Simulation summary

According to MACE-MPA-0 (machine-learned potential), orthorhombic Co1 Ir1 Si2 (Pmc2_1) has a bulk modulus K of 187 GPa.
According to PET-OMat-S (machine-learned potential), orthorhombic Ge2 Ti1 Zr1 (Pmn2_1) has a bulk modulus K of 123 GPa.
At the SevenNet-l3i5 (machine-learned potential) level, monoclinic Co2 Cu1 Pt1 (P2/m) shows a bulk modulus K of 216 GPa.
According to MACE-MPA-0+D3(BJ) (machine-learned potential), tetragonal Ce1 Hf1 O4 (P4/mmm) (1 + 1 superlattice) has a bulk modulus K of 222 GPa.
Experiment gives Ge (Fd-3m) a bulk modulus of 77.8 GPa (single crystal, 298 K, from single-crystal stiffnesses). At the PBE level, diamond-cubic Ge (Fd-3m) shows a bulk modulus K of 61 GPa.
At the MACE-MPA-0+D3(BJ) (machine-learned potential) level, hexagonal Mo1 Se1 Te1 (P-6m2) shows a bulk modulus K of 48 GPa.
At the SevenNet-0 (machine-learned potential) level, monoclinic Mo1 O6 W1 (P2_1/m) (2 + 2 superlattice) shows a bulk modulus K of 156 GPa.
According to MACE-MPA-0 (machine-learned potential), orthorhombic N2 Nb1 Ta1 (Imm2) (1 + 1 superlattice) has a bulk modulus K of 337 GPa.
At the SevenNet-l3i5 (machine-learned potential) level, LiAlS2 (P3m1) shows a bulk modulus K of 38 GPa.
According to GFN1-xTB (tight binding), trigonal Al2 As1 P1 (P3m1) (3 + 3 superlattice) has a bulk modulus K of 69 GPa.
According to SevenNet-l3i5 (machine-learned potential), trigonal Au6 Br1 I1 P2 Rb2 (P3m1) (1 + 1 superlattice) has a bulk modulus K of 12 GPa.
According to MACE-MPA-0 (machine-learned potential), CoNi3Al8 (C2/m) has a bulk modulus K of 107 GPa.